With HSE (25% exact exchange in Si, 33% in Ge) defect energies with mass action, we obtain for gallium-doped Si–35% Ge alloy grown at 800 °C with a dopant concentration of 10^20 cm⁻³ a log₁₀ of the hole density in cm⁻³ of 20.00, a log10 of the compensating charge density in e/cm³ of 12.94 and a supersaturation in energy terms of 0.0537 eV.
Calculations on 3C-SiC, doped with 10^19.5 cm⁻³ Al, grown at 2100 °C with anion share 0.9 and 10^−1 bar of hydrogen with VASP (PBEsol with hybrid band edges) (remark: hydrogen from H2 or its compound with the anion, whichever gives it the lower chemical potential) yield a log₁₀ of the hole density in cm⁻³ of 19.50, an acceptor depth of 0.0839 eV, a log10 concentration at the solubility limit (at./cm³) of 20.11 and a supersaturation in energy terms of -0.489 eV.
With VASP (PBEsol with hybrid band edges), we obtain for GaAs with 10^19.72 beryllium dopant atoms per cubic centimetre, synthesized at 1000 °C with the anion share set to 0.7 a log₁₀ of the hole density in cm⁻³ of 19.71, a log10 of the compensating charge density in e/cm³ of 17.86 and a supersaturation in energy terms of -0.400 eV.
Calculations on germanium containing 10^20.42 gallium atoms per cm³ and grown at 700 °C with VASP (PBEsol) yield a log₁₀ of the hole density in cm⁻³ of 20.42 and a log10 concentration at the solubility limit (at./cm³) of 20.83.